First-principles data

According to vdW-DF3-opt1, Hf3Zr5In2Bi2 (Imm2, #44) (remark: doubtful: it includes the strain energy of another functional's geometry) has an energy of mixing from Hf4InBi and Zr4InBi in the Cmmm structure of 0.608 meV/atom.